Computed values

Compound; Symmetry; System; Theory; Remark; Result
amorphous Ga-Zn oxide (Ga:Zn = 1:1); -; "Zn atom (neighbours O at 1.96, 2.00 and 2.02 Å; H at 1.65 Å; nearest metal Zn at 2.93 Å; 1.65 Å from the defect) at interstitial H (charge -1; as H on metal; nearest metals Zn at 1.7 Å, Zn at 1.7 Å, Zn at 3.2 Å, Ga at 3.3 Å and Ga at 3.3 Å)"; HSE06 on r²SCAN geometries; "such values missed their lab check; a learned potential made the glass; usually not the lowest form at this charge"; "⁶⁷Zn quadrupole coupling constant (C_Q) 15.9 MHz; asymmetry parameter of the nuclear quadrupole interaction 0.50"
W(110), with half a layer of O in threefold hollows (2×1); -; "surface W atom (bonded to O and 10 W, and to In of the adsorbate; 1.2 Å below the adsorbate-free surface's top heavy atom; one of 2 alike) beside the adsorbed product of the step InMe3 → InMe2* + Me*, coverage 0.88 per nm²"; r²SCAN ΔSCF on r²SCAN+rVV10 geometries; "its lab check passed, but had no case like this; the product may have lower forms"; "W 4f7/2 BE (vs. EF, one-point calibration to experiment) 31.44 eV; W 4f7/2 core-level shift with respect to the substrate line 0.04 eV; initial-state term of ΔEB(W 4f7/2) relative to the substrate line 0.19 eV; relaxation contribution to the W 4f7/2 chemical shift with respect to the substrate peak -0.15 eV"
α-Al2O3; R-3c; Ga on Al's site next to interstitial H, net spin 0 μB at charge +1 and 1 μB at charge 0, in a metastable form at charge +1; r2SCAN; "one charge is never the lowest (negative U); one vibration describes it poorly; such values missed their lab check"; "Huang-Rhys parameter for charge state +1, from the relaxed geometry of charge state 0 26; effective mode energy in charge state +1, one-dimensional +1/0 configuration coordinate 158 meV; effective mode energy in charge state 0, one-dimensional +1/0 configuration coordinate 70 meV"
Ru(0001)-p(2×2)-O (θ = 1/4, hcp sites); -; "surface Ru atom (bonded to 9 Ru, and to Ru of the adsorbate; 1.2 Å below the adsorbate-free surface's top heavy atom) beside reacted (benzene)(1,3-cyclohexadiene)ruthenium (split into C6H8Ru (on O and Ru) and C6H6 (with no bond to the surface)), coverage 0.99 × 10¹⁴ cm⁻²"; r²SCAN ΔSCF on r²SCAN+rVV10 geometries; "its lab check passed, but had no case like this; other products may be lower"; "Ru 3d5/2 BE (vs. EF, one-point calibration to experiment) 279.69 eV; Ru 3d5/2 core-level shift with respect to the substrate line -0.30 eV; initial-state term of ΔEB(Ru 3d5/2) relative to the substrate line -0.23 eV; relaxation contribution to the Ru 3d5/2 chemical shift with respect to the substrate peak -0.07 eV"
crystal of Cr(C4H6)(CO)4 (C4H6, SMILES C=CC=C); -; molecular crystal, sp. gr. P-1, Z(primitive) = 2; r²SCAN+rVV10//rev-vdW-DF2; the same calculation in rev-vdW-DF2 missed its lab check on differences between like compounds; "ΔE_sub (static, no vibrations) 92.9 kJ/mol; molar sublimation enthalpy Δ_subH_m(298 K) 87.3 kJ/mol"
Ti2AlC; P63/mmc; bound N–vacancy pair, with the vacancy on the Al site,, nitrogen with 2 Al and 2 Ti in its coordination shell; PBEsol on rescaled r²SCAN geometries; not checked against measurements; "vacancy trapping energy of interstitial nitrogen neglecting zero-point energy (positive when trapping is favorable) 0.11 eV; N–vacancy binding energy (relative to interstitial N, positive for attraction, with r2SCAN ZPE correction) 0.13 eV"
diamond-cubic Ge; Fd-3m; C–S complex (CGe–SGe), minimum-energy configuration at every charge state; DD-r²SCAN; -; "relaxation volume in charge state 0 -16.9 Å^3; strain derivative of the formation energy in charge state 0 under tensile biaxial strain in the (001) plane 101 meV/%; strain derivative of the defect formation energy for uniaxial stress along [110] (tensile strain positive), charge state 0, minimum over defect orientations -16 meV/%; strain sensitivity of the defect formation energy under [110] uniaxial tensile stress, signed maximum over orientations (q = 0) 115 meV/%"
amorphous Ga2O3; -; Ga atom (bonded to 4 O at 1.79 to 1.87 Å), defect-free, melt-quenched sample 8; LAK on r²SCAN geometries; "such values missed their lab check; a learned potential made the glass"; ⁷¹Ga QCC (C_Q) 25.3 MHz
Ti; P63/mmc; Ar migration by the interstitial mechanism, at the highest saddle for diffusion in three dimensions, Ar next to 6 Ti, host Ti displaced off the lattice sites; r2SCAN; -; "shortest argon-titanium distance 2.37 Å; off-centre distance of argon from the closest ideal titanium site (vacated) 1.14 Å; site-to-site distance d for the Ar jump 1.88 Å"
amorphous Ga-Zn-O with Ga:Zn = 1:5; -; "O atom (bonded to 4 Zn; 3.88 Å from the defect) at an O vacancy (charge +2; the missing O was bonded to 4 Zn; nearest metals Zn at 2.3 Å, Zn at 2.4 Å, Zn at 2.6 Å, Zn at 3.3 Å and Zn at 3.4 Å)"; HSE06 on r²SCAN geometries; "such values missed their lab check; a learned potential made the glass"; electric quadrupole coupling constant C_Q of the O-17 nucleus -3.07 MHz
clean (010)-oriented NiSi surface (Pnma convention, b shorter than a and c); -; O atom (bonded to C, and to Si of the surface) of intact adsorbed HCHO, coverage 0.89 × 10¹⁴ cm⁻²; r²SCAN+rVV10; "the thin slab distorts; the surface is metastable, as it has a lower form"; "bonded O–C distance 1.44 Å; bond length between adsorbate O and surface Si 1.66 Å; vertical distance above the highest heavy atom of the adsorbate-free surface 1.5 Å"
reaction Ir(Me-amd)(CO)2* → Ir(Me-amd)(CO)* + CO* on Ir(111) precovered with 15.5 Zn per nm²; -; 1.61 nm² cell, Me-amd: N,N'-dimethylacetamidinate; r²SCAN+rVV10//rev-vdW-DF2; the same calculation in rev-vdW-DF2 missed its lab check on clean surfaces' barriers; "activation energy (Ea) relative to the adsorbed reactant state 1.14 eV; Ea,app (from the gas-phase reactant) -0.63 eV; transition-state destabilization relative to the clean surface, both energies referenced to the gas (positive = less stable) 3.37 eV"